Compound & Space group & System & Functional & Result \\
\hline
tetragonal NbTaScLaO₈ & I4̄, tetragonal & - & r2SCAN meta-GGA & V/N 12.5 Å³/atom \\
(010)-oriented orthorhombic AlGa₂N₃ surface & Imm2, orthorhombic & d_slab = 14.2 Å & HSE06@PBE & ionization potential 6.79 eV \\